Calculated properties

Co(0001) (clean surface), surface Co atom (bonded to 9 Co, and to Cl of the adsorbate; 0.1 Å above the adsorbate-free surface's top heavy atom; one of 6 alike) beside reacted MoCl5 (split into Cl4Mo (on Co) and Cl (on Co)), coverage 1.19 per nm²; r²SCAN ΔSCF on r²SCAN+rVV10 geometries (remark: its lab check passed, but had no case like this; its calibration, in a metal, may not carry over; other products may be lower; about the mean of a spin-split line); Fermi-referenced Co 2p3/2 XPS binding energy calibrated to a single measured peak: 778.22 eV
bare CoSi2(111), ending in a Si-Co-Si trilayer, surface Co atom (bonded to 7 Si, and to C of the adsorbate; 0.5 Å below the adsorbate-free surface's top heavy atom) beside intact adsorbed CH2, coverage 0.91 per nm²; RPBE ΔSCF on r²SCAN+rVV10 geometries (remark: its lab check passed, but had no case like this; its calibration, in a metal, may not carry over); Fermi-referenced Co 2p3/2 XPS binding energy calibrated to a single measured peak: 778.43 eV